Simulation summary

- CaLa2O4 in No. 227: AM05 volume 18.4 Å³/atom